Calculated properties

Compound, Space group, Functional, Result
tetragonal ordered Cd0.25Zn0.75Te, "P-4m2, no. 115", r2SCAN meta-GGA, average volume per atom 30.1 Å³/atom
WNbSi4, P4/nmm, r2SCAN meta-GGA, average DOS within approximately ±0.4 eV of the Fermi level 0.217 states/eV per atom